Computed values

Compound	Symmetry	System	Method	Remark	Result
corundum (Al2O3)	-	nearest-neighbor H_i–H_i pair, defect charge -1, electron spin 1/2, point symmetry ~C1	HSE06	this charge is never the stable one	total spin-up minus spin-down population of the Al atoms 0.01 electrons; total spin-up minus spin-down population of the H atoms 0.66 electrons; total spin-up minus spin-down population of the O atoms 0.33 electrons
wurtzite AlN	P6_3mc	C_N, +1 charge state, S = 1, near-C1 symmetry	DD-PBE0 on HSE06 geometries	-	total spin-up minus spin-down population of the Al atoms 0.21 electrons; total spin-up minus spin-down population of the C atoms 1.24 electrons; total spin-up minus spin-down population of the N atoms 0.55 electrons
diamond cubic Si	Fd-3m	nearest-neighbor Cr_i–Al_Si pair, net charge +1, S = 2 spin state, roughly Cs-symmetric	HSE06	-	total spin-up minus spin-down population of the Al atoms -0.02 electrons; total spin-up minus spin-down population of the Cr atoms 3.70 electrons; total spin-up minus spin-down population of the Si atoms 0.32 electrons